| Compound | Symmetry | Theory | Magnetic moment [μB per atom] |
|---|---|---|---|
| Ca2MnS3 | Pnma | DFT (r2SCAN) | 0.0 |
| dititanium trisulfate | P-1 | r2SCAN+U | 0.1 |